At the DFT (r2SCAN) level, a vanadium dopant on a Ta site (site 3 of 4) in Ta<sub>4</sub>NbN<sub>5</sub> (Cm) (on 1 of 12 sublattice sites) shows a substitutional energy of 0.23 eV.